Q: What does RPBE against the same mixture relaxed again give for MoO$_{3}$Rb (space group Pm$\bar{3}$m) (compare: mixture)?
A: The ΔE$_{RPBE}$ vs. competing-phase mixture is 253 meV per atom.

Q: What does G0W0 with spin-orbit coupling give for O$_{2}$Se (space group P4$_{1}$2$_{1}$2)?
A: The calculated bandgap is 4.32 eV.

In experiments on BFe (orthorhombic, Pnma), the density is 6.73 g/cm³ (theoretical density).
Task: estimate the DFT-r2SCAN result for BFe (space group Pnma).
Answer: density ρ 6.85 g cm⁻³, energy relative to competing phases 12 meV per atom and DOS at the Fermi level 0.45 per eV per atom

Q: What does r2SCAN+U give for AuV2O6 (space group P-1) (element: O)?
A: The surface oxygen vacancy formation energy is 2.74 eV.